crystal; space group; case; functional; result
Mg6CuGaO8; P4/mmm; neutral Mg vacancy (site 1 of 3), 32-atom cell, from the pure elements; PET-MAD-S 1.6 (machine-learned potential); defect formation energy 4.10 eV
BaMgCu; #129; (100) facet, 10.8 Å film; SG4; electronic DOS in a window of about ±0.2 eV centered on the Fermi energy 0.819 states/eV per atom